crystal; system; theory; remark; calculated mean energy of the majority-spin Ge p level in the gap (above the valence band edge) [eV]; calculated bottom of the majority-spin Ge p level in the gap (above the valence band edge) [eV]; calculated top of the majority-spin Ge p level in the gap (above the valence band edge) [eV]; electron filling of the majority-spin germanium p level in the bandgap [%]; share on Ge of the majority-spin Ge p level in the gap [%]
Ge-doped GaN (P63mc, 1.39% of N sites substituted, 6.1×10²⁰ cm⁻³); periodic array of neutral dopants, at the undoped r2SCAN lattice, no spin-orbit coupling; LAK on r2SCAN geometries; not checked against measurements; 0.75; 0.65; 0.81; 100; 29